Simulation summary

r²SCAN+rVV10 run on LaCsTe2 in No. 166 finished: modulus of elasticity in shear = 15.3 GPa, elastic modulus (E) = 38.9 GPa, lateral contraction ratio ν = 0.27, crystallographic density Dx = 5.10 g/cc, bulk modulus = 28.0 GPa, elastic anisotropy index Aᵁ = 1.2
r2SCAN meta-GGA run on Co8Mg3Sc in No. 156 finished: single-crystal elastic constant C11 = 209 GPa, single-crystal elastic constant C12 = 107 GPa, single-crystal elastic constant C13 = 76.5 GPa, single-crystal elastic constant C33 = 226 GPa, single-crystal elastic constant C44 = 38.7 GPa, single-crystal elastic constant C14 = -6.8 GPa
r2SCAN meta-GGA run on In2BaGe in No. 63 finished: NN In–Ge separation = 2.70 Å, NN Ba–In separation = 3.58 Å
r²SCAN+rVV10 run on NpScRb2Te4 in No. 10 finished: rubidium 4p occupation number per atom = 6.0, DOS-weighted average of E − E_VBM over occupied Rb 4p states = -12.00 eV, scandium 3d occupation number per atom = 1.6, DOS-weighted average of E − E_VBM over occupied Sc 3d states = -2.49 eV, neptunium 6d occupation number per atom = 2.0, neptunium 5f occupation number per atom = 4.2
r2SCAN meta-GGA run on AgCuZrSe3 in P21/m finished: ΔHf = -0.85 eV/atom
r2SCAN meta-GGA run on Zn3Pd4Fe in No. 123 finished: iron 3d density of states at the Fermi energy per eV per iron atom = 1.39, palladium 4d density of states at the Fermi energy per eV per palladium atom = 0.16, zinc 3d density of states at the Fermi energy per eV per zinc atom = 0.006
r2SCAN meta-GGA run on FeUSi in No. 62 finished: ε2^inter(0.5 eV) = 62, ε2^inter(0.75 eV) = 49, ε2^inter(1 eV) = 39, ε2^inter(1.25 eV) = 37, ε2^inter(1.5 eV) = 34, ε2^inter(2 eV) = 23
r2SCAN meta-GGA run on ZnPdLaCa in No. 216 finished: Bader volume averaged over Ca sites = 14.5 Å³, Bader volume averaged over La sites = 24.0 Å³, Bader volume averaged over Pd sites = 31.6 Å³, Bader volume averaged over Zn sites = 26.5 Å³